gas-phase dissociative ionization e⁻ + Zr(tBu)Cl3 → ZrCl3 + tBu⁺ + 2 e⁻ by r2SCAN-D4//ωB97X-D3(BJ) (remark: not checked against measurements) => thermochemical reaction threshold ΔE(0 K) 9.21 eV